DFT results

When a Ga atom (bonded to 4 O at 1.82 to 1.92 Å) in amorphous InGaZnO4 of low density (5.24 g/cm³) (defect-free, quenched sample 7) is calculated with r2SCAN with semicore states (remark: such values missed their lab check; a learned potential made the glass), the C_Q (e²qQ/h) of ⁷¹Ga is 16.0 MHz.